{"formula": "the gas-phase dissociative electron attachment e⁻ + MoCpMe(CO)3 → MoMe(CO)3⁻ + Cp", "xc": "PBE0-D3(BJ)//ωB97X-D3(BJ)", "remark": "not checked against measurements", "thermochemical threshold at 0 K [eV]": 1.25}
{"formula": "amorphous Ga-Zn mixed oxide with a molar Ga-to-Zn ratio of 1:5", "case": "O vacancy (charge +1; the missing O was bonded to 1 Ga and 3 Zn; nearest metals Ga at 1.5 Å, Zn at 1.9 Å, Zn at 2.2 Å, Zn at 2.3 Å and Zn at 3.4 Å)", "xc": "r²SCAN", "remark": "not checked against measurements; a learned potential made the glass; this form is never the stable one in HSE06", "rms EPR linewidth ΔB_rms (whole pattern, In, Ga and H hyperfine structure) [mT]": 41.1, "overall ESR hyperfine broadening from In, Ga and H nuclei (standard deviation σ, single dominant nucleus excluded) [mT]": 0.3, "spin participation ratio (as a fraction of a cell of about 150 atoms)": 0.060}
{"formula": "beta-Ga2O3", "sg": "C2/m", "case": "Ga-site Li (LiGa), 4i site, CN = 4 (O), mean d = 1.85 Å", "xc": "HSE", "remark": "a lower state may be missing", "luminescence band width at 300 K for capture of an electron by the defect with charge -1 [eV]": 0.75}
{"formula": "the reaction Si2H6* → SiH3SiH2* + H* on Mo(110) precovered with 10.7 F per nm²", "case": "1.12 nm² cell", "xc": "harmonic transition-state theory on r2SCAN+rVV10//rev-vdW-DF2", "remark": "the same calculation in rev-vdW-DF2 missed its lab check on clean surfaces' barriers; the layer rearranges into a higher form than its reference, and a lower one may exist; an adsorbed state may be short-lived; it may split as it lands; the layer has a lower arrangement that the search missed", "log₁₀ of the forward rate constant k_f (s⁻¹) at 200 °C": 11.8, "log₁₀ of the forward rate constant k_f (s⁻¹) at 300 °C": 11.9, "log₁₀ of the forward rate constant k_f (s⁻¹) at 400 °C": 11.9}
{"formula": "0.25 ML O(hcp)/Ru(0001)-(2×2)", "case": "intact adsorbed TiI4, 0.99 nm⁻² coverage", "xc": "r2SCAN on r2SCAN+rVV10 geometries", "remark": "partly dissociated, with a bond stretched by over 18%; at best metastable, as a reacted form is lower; a bond of the surface opens", "adsorbate-modified work function [eV]": 5.14}
{"formula": "amorphous HfO2 with 6.7 OH/nm²", "case": "reaction O-H* + Ru(tmm)(CO)3 → O-Ru(CO)3(tmm·H)* (Ru(tmm)(CO)3 = tricarbonyl(trimethylenemethane)ruthenium), supercell area 1.19 nm², p_gas = 10 Pa", "xc": "transition-state theory on r2SCAN+rVV10", "remark": "this method missed its lab check on sticking probabilities; one patch of a glass that a learned potential made; the product can fall back, so it assumes a further step that takes 1 s", "log10 of the net turnover frequency in s⁻¹ at 150 °C, neglecting competing reactions": -7.5, "log10 of the net turnover frequency in s⁻¹ at 250 °C, neglecting competing reactions": -8.8, "log10 of the net turnover frequency in s⁻¹ at 350 °C, neglecting competing reactions": -9.7, "log10 of the net turnover frequency in s⁻¹ at 450 °C, neglecting competing reactions": -10.4}
{"formula": "Zn/Si co-substituted wurtzite Al0.75Sc0.25N with cation-site fractions of 2.08% Zn and 2.08% Si", "case": "zero pressure, single Al34Sc12SiZnN48 SQS realization, lowest switching path found with all atoms free to move independently, 48 f.u.", "xc": "r2SCAN+rVV10", "remark": "not checked against measurements", "switching barrier E_b [meV per formula unit]": 75.2}
{"formula": "Si0.5Ge0.5(100)(2×1) with two H per dimer (one on each atom)", "case": "etch step (*Si)Si(OH)3 + H2O(g) + H2O(g) → *SiH + H2O(g) + Si(OH)4(g) (H2O breaking the last Si-Si back bond, with a second H2O as the proton's relay; once the site has reacted with 2 H2O), 1.22 nm² cell, at the silicon atom that initially has bonds of 1.63, 1.64 and 1.65 Å to oxygen and 2.36 Å to silicon and loses the 2.36 Å bond", "xc": "r2SCAN+rVV10", "remark": "may include the relief of strain in an etched pit; one random arrangement of the alloy", "zero-point contribution to ΔE_rxn from separated reactants to separated products [eV]": -0.01}
{"formula": "amorphous Al2O3 with 7.2 OH/nm²", "case": "reaction [C6H13S]* + Mo(CO)6 → [C6H13S]Mo(CO)5* + CO at a full inhibitor layer of hexanethiol (bound by HexSH + OH* → C6H13S* + H2O; 4.5 per nm²), simulation cell cross-section 1.11 nm²", "xc": "HSE06-D3(BJ)//r2SCAN+rVV10", "remark": "not checked against measurements; one patch of a glass that a learned potential made; the slab has a lower form", "final-state energy with products adsorbed, relative to reactants at infinite separation [eV]": 1.18, "ΔE, separated reactants → separated products [eV]": 1.19}
{"formula": "gas-phase dissociative electron attachment e⁻ + BH2Et → BH2⁻ + C2H5", "xc": "CCSD(T)//ωB97X-D3(BJ)", "remark": "not checked against measurements; a ground state's spin is unsure", "thermochemical threshold at 0 K [eV]": 4.07}
{"formula": "amorphous phase of In-Ga-Zn-O with 4:2:3 cation stoichiometry", "case": "O atom (bonded to 1 In, 2 Ga and 1 Zn; 2.73 Å from the defect) at an O vacancy holding one H (charge -1; as H on metal; the missing O was bonded to 2 In and 1 Ga; nearest metals In at 1.9 Å, In at 2.1 Å, Ga at 2.9 Å, In at 3.1 Å and Ga at 3.2 Å)", "xc": "r²SCAN", "remark": "such values missed their lab check; a learned potential made the glass; it may ionize in a larger cell; metals trap two of the electrons, and in HSE06 such forms are almost never as stable as charge +1; includes a lasting rearrangement of the glass", "nuclear quadrupole coupling constant C_Q of ¹⁷O [MHz]": -3.07, "electric-field-gradient (EFG) asymmetry η": 0.88}
{"formula": "gas-phase electron-impact dissociative ionization WCl2Br + e⁻ → Cl⁺ + WClBr + 2e⁻", "xc": "r2SCAN-D4//ωB97X-D3(BJ)", "remark": "not checked against measurements; a ground state's spin is unsure", "thermochemical threshold at 0 K [eV]": 17.54}